Computed values

HSE run on interstitial O near the interface of amorphous Al2O3 on amorphous InGa3Zn2O8, 1.2 Å into the amorphous Al2O3 from interface 2, bonded to 1 Ga + 1 O + 1 Zn at charge +2, bonded to 2 Al + 1 Zn at charge -2 (remark: one site in one model) finished: net spin moment (charge state -1) = 1 μB, length of the O atom's shortest bond, to Al (charge state -1) = 1.82 Å, intrinsic atomic orbital (IAO) charge of the O atom (charge state -1) = -0.83 e, largest Hirshfeld spin of one atom, on O (charge state -1) = 0.58 μB
binary-encounter-Bethe (BEB) theory on Hartree-Fock orbitals with an ωB97M-V threshold run on gaseous IrOF4, name: tetrafluorooxoiridium (remark: not checked against measurements; its ionization threshold is unsure; Hartree-Fock's electronic state may differ from DFT's) finished: total electron-impact ionization cross section at 15 eV = 0.0625 Å², total electron-impact ionization cross section at 20 eV = 0.672 Å², total electron-impact ionization cross section at 30 eV = 3.20 Å², total electron-impact ionization cross section at 50 eV = 6.28 Å², total electron-impact ionization cross section at 70 eV = 7.69 Å², total electron-impact ionization cross section at 100 eV = 8.47 Å²
RPBE//r2SCAN+rVV10 run on hydroxylated m-HfO2 (-111) surface, terminal OH density 2.3 nm⁻² and bridging OH density 2.3 nm⁻², following replacement of 0.8 OH nm⁻² by Br, 1.31 nm^2 surface supercell finished: shift of the vacuum level from the unmodified surface (against the potential deep in the slab) = -0.12 eV
PBE0-D3(BJ) run on gas-phase reaction SnMe2(OMe)2 → SnMe(OMe)2 + Me finished: bond dissociation enthalpy at 298 K = 274.0 kJ/mol, reaction entropy at 298 K and 1 bar = 163 J/(mol K)
r2SCAN+rVV10 run on H-covered Ru(0001) (θ = 1 ML, fcc sites), Co atom (in C3H2CoNO4; bonded to H, 3 C and N, and to Ru of the surface) of reacted Co(CO)3(NO) (turned into C3HCoNO4 (with H from the slab, on H and Ru)), surface coverage 0.99 nm⁻² (remark: other products may be lower) finished: bond length Co-H = 1.72 Å, shortest bond length Co-C = 1.76 Å, longest bond length Co-C = 1.78 Å, bond length Co-N = 1.92 Å, bond length Co-Ru (to the surface) = 2.98 Å, height above the adsorbate-free surface's top heavy atom = 2.8 Å
RPBE ΔSCF on r2SCAN+rVV10 geometries run on clean (110) surface of molybdenum, C atom (bonded to H and 2 C, and to Mo of the surface; C-C 1.44 to 1.46 Å, C-surface Mo 2.46 Å) of intact adsorbed PhSH, surface coverage 0.89 nm⁻² (remark: not checked against measurements; at best metastable, as a reacted form is lower) finished: core-level C 1s binding-energy shift (relative to C bonded to H and 2 C in gaseous PhSH, 1.39 and 1.40 Å from its heavy neighbours, after adding the adsorbate-free surface's work function) = -0.89 eV
RPBE on rescaled r2SCAN geometries run on tetragonal MoSi2 in I4/mmm, freestanding 0.23 nm (110) film, 1 monolayer, 300 K, transport along [1-10] (remark: not checked against measurements) finished: ballistic conductance per width = 5.27 G₀/nm, ballistic conductance per cross-sectional area = 1.79 ×10¹⁵ S/m², ratio to the bulk's ballistic conductance per area = 15.4, ratio to the bulk's conductivity (at the same constant relaxation time) = 23.4, share of the ballistic conductance in the majority spin channel = 43 %
optB88-vdW//r2SCAN+rVV10 run on bare platinum(111), reaction SiMe3(NMe2) → SiMe3* + NMe2* (SiMe3(NMe2) = (dimethylamino)trimethylsilane), simulation cell cross-section 1.07 nm² (remark: not checked against measurements; its electronic state is in doubt) finished: reaction energy (from the separated reactants to the adsorbed products, with the surface annealed) = -1.50 eV
r2SCAN + one-dimensional multiphonon theory with HSE06 coupling run on beta-Si3N4 in P63/m, C on Si's site next to interstitial H, net spin 1 μB at charge 0 and 0 μB at charge -1, in a metastable form at charge 0 (remark: it has rearranged away from the named sites; one charge is never the lowest (negative U); from an extrapolated curve; other routes probably dominate; near or past the s-wave limit, so it only shows fast capture; such values missed their lab check badly, and real capture can be far faster) finished: direct multiphonon capture cross-section at 300 K (hole capture at charge -1) = 5e-14 cm²
HSE06-D3(BJ)//r2SCAN+rVV10 run on amorphous Al2O3 with 7.2×10¹⁴ OH/cm², reaction O-H* + Mo(NtBu)2(NMe2)2 → O-Mo(NtBu)2(NMe2)* + HNMe2 (Mo(NtBu)2(NMe2)2 = bis(tert-butylimido)bis(dimethylamido)molybdenum) at a full inhibitor layer of aniline (bound by aniline + OH* → C6H6N* + H2O; 4.5 per nm²), simulation cell cross-section 1.11 nm² (remark: not checked against measurements; a surface atom is drawn up, over an unknown barrier; crowded by its periodic images; from a constrained structure, not a true saddle; one patch of a glass that a learned potential made; the slab has a lower form) finished: activation barrier (from the adsorbed state) = 10.54 eV
rev-vdW-DF2 run on the bcc Mo(110) / one sheet of graphene / hcp Ru(0001) junction, listed from the bottom up, matched at 17:24:18 surface cells, strained by up to 2.6%, each crystal's close-packed rows turned from the last one's by 5° then 29°, taking the sheet's zigzag rows (remark: the same calculation in r2SCAN missed its lab check; an idealized interface; a layer is distorted or partly rebuilt) finished: work of adhesion (between the lower Mo and the graphene) = 1.34 J/m², work of adhesion (between the graphene and the upper Ru) = 1.10 J/m²
RPBE//rev-vdW-DF2 run on the reaction CH2CHCH2O* + O* → CH2CHCHO* + OH* on Cu(111) finished: activation barrier from the separately adsorbed reactants = 0.73 eV
transition-state theory on r2SCAN+rVV10 run on amorphous SiO2 with 4.1×10¹⁴ OH/cm², reaction [C2H3O2]* + Zr(NMe2)4 → NMe2* + [C2H3O2]Zr(NMe2)3 (Zr(NMe2)4 = tetrakis(dimethylamido)zirconium) at a full inhibitor layer of acetic acid (bound by AcOH + OH* → C2H3O2* + H2O; 3.4 per nm²), 1.45 nm² slab cell, gas phase at 10 Pa (remark: not checked against measurements; from a constrained structure, not a true saddle; one patch of a glass that a learned potential made; the slab has a lower form; with estimated vibrations) finished: Arrhenius activation energy of the reaction from the adsorbed state (250 °C) = 0.31 eV, log10 of the prefactor of the reaction from the adsorbed state in s⁻¹ (250 °C) = 13.1, log10 of the rate constant of the reaction from the adsorbed state in s⁻¹ (250 °C) = 10.1, log10 of the reverse rate constant in s⁻¹ (250 °C) = 5.3, log10 of the reaction probability per collision (250 °C) = -2.8
B3LYP-D4/C-PCM run on intermediate in the aqueous cleavage of the Si-O bond of Si(SiH3)3-OH (a cluster model of silicon) by F⁻, 3 further explicit waters, etchant at 1 mol/L, associative path; at this point: adduct finished: Si-O distance (bond to the leaving group) = 1.851 Å, Si-F distance (new bond) = 1.863 Å, angle between the new bond and the bond to the leaving group = 177 degrees
r2SCAN+rVV10 run on hydrogenated amorphous silicon carbonitride (SiCN:H) with 39% H (modelled as Si36N22C28H54), one Kr atom, at one cell's bottleneck, centred 1.34 Å from the nearest atom of the undisturbed glass, closest contact Kr to H 2.40 Å (remark: not checked against measurements; the glass is a bond-switching model) finished: barrier to permeation (highest point of the easiest path through the glass, relative to the free gas) = 2.25 eV, barrier to diffusion (highest point of the easiest path through the glass, relative to the lowest site) = 2.58 eV, zero-point correction to the barrier to permeation = 0.02 eV
r2SCAN on HSE06 geometries run on monoclinic InGaZnO4 in P2/m, N-for-O substitution neighboring a N-for-O substitution, Ga and Zn ordered in rows, charge +3, spin 1/2, on the O site with 2 Ga and 2 Zn at a mean 1.99 Å and the O site with 1 Ga and 3 In at a mean 2.15 Å, about Cs symmetry, nucleus: O with 2 Ga at 1.83 to 1.89 Å and 2 Zn at 2.12 to 2.13 Å, 4.02 Å from the atom with the most spin (remark: in a test radical the isotropic part was over 25% off the all-electron value) finished: isotropic ¹⁷O hyperfine coupling a = -5.64 MHz, axial ¹⁷O hyperfine coupling b (A∥ = a + 2b) = -3.14 MHz